adsorbate-free Si(100) with buckled Si-Si dimers in a p(2×2) arrangement, surface Si atom (bonded to 3 Si, and to C of the adsorbate; 0.5 Å below the adsorbate-free surface's top heavy atom) beside intact adsorbed Mo(CO)6, coverage 0.85 per nm²; PBEsol ΔSCF on r2SCAN+rVV10 geometries (remark: its lab check passed, but had no case like this; at best metastable, as a reacted form is lower); binding energy E_b of the silicon 2p3/2 level with respect to the vacuum level of the surface without adsorbates (calibrated to one measured line): 104.34 eV; Si 2p3/2 CLS relative to the substrate component: 0.00 eV